{"formula": "V12CdHgGe2", "sg": "Fm-3", "xc": "r2SCAN", "remark": "doubtful: it includes the strain energy of another functional's geometry", "mixing energy relative to V6HgGe and V6CdGe in the Pm-3 structure [meV atom⁻¹]": -2.329}